DFT results

Calculations on Pd7Sn in Fm-3m with SOGGA yield an E_form of -0.30 eV per atom.

With HSE06, we obtain for TiV5W2 in I4/mmm an E_form of 0.01 eV per atom.

With r²SCAN+D3(BJ), we obtain for AlLuO3 in P-6m2 an E_form of -3.16 eV per atom.

With r²SCAN, we obtain for AlBr2I in P63/mmc an E_form of -0.54 eV per atom.

Calculations on Mg2HfZn3 in P4/mmm with PET-MAD-S 1.6 (machine-learned potential) yield an E_form of -0.15 eV per atom.

With optB86b-vdW, we obtain for AuAgSb4 in P2/m (remark: doubtful: it includes the strain energy of another functional's geometry) an E_form of 0.04 eV per atom.

With HSE06, we obtain for YLuB2 in P-1 an E_form of -0.44 eV per atom.

With GGA-PBEsol, we obtain for CdHg4Zn3S8 in P3m1 an E_form of -0.45 eV per atom.

Calculations on YLa in P-3m1 with r²SCAN-L yield an E_form of 0.03 eV per atom.

Calculations on Zr3S2Se4 in P-3m1 with r²SCAN (remark: doubtful: it includes the strain energy of another functional's geometry) yield an E_form of -1.66 eV per atom.

With PET-OMAD-S (machine-learned potential), we obtain for Ga3Al2P4Sb in R3m an E_form of -0.37 eV per atom.

With BLYP, we obtain for MgAu2Ga in P4/mmm (remark: doubtful: it includes the strain energy of another functional's geometry) an E_form of -0.31 eV per atom.